Simulation summary

At the r2SCAN on r2SCAN+rVV10 geometries level, the reaction B-N + H2 → B-H + H-N of one molecule with one B-N bond in Si₂₈B₂₄N₅₄C₈H₁₀ model of amorphous SiBCN with 8 at.% hydrogen (at one 1.4 Å bond picked as typical, with the attacked B bonded to 2 N and 1 C, and the leaving N to 1 H, 1 B and 1 Si at angles of 120° and 123° to the bond) (remark: not checked against measurements; the glass is a bond-switching model; this glass's gap and easiest reactions may be those of defects) shows an energy of the pre-reaction complex relative to the gas-phase molecule and the bare glass of -0.03 eV.